DFT results

Sn2In2Au (#107)
functional: DFT-PBEsol
Debye temperature from elastic wave velocities: 107.7 K

α-FeSi2
functional: DFT-PBE
Debye temperature from elastic wave velocities: 709.8 K
observed: FeSi2 (beta, Cmce): Debye temperature 618 K (from Mössbauer f-factor, 300-850 K, Mössbauer spectroscopy)